Computed values

We ran PBEsol+DMFT on P4 Ta1 V1 W2 (P-6m2) and found that its largest long-lived d-shell local moment in the paramagnetic state is 0.208 Bohr magnetons, its highest instantaneous on-site magnetic moment of the d electrons is 1.846 Bohr magnetons and its quasiparticle mass enhancement factor m*/mb is 1.093.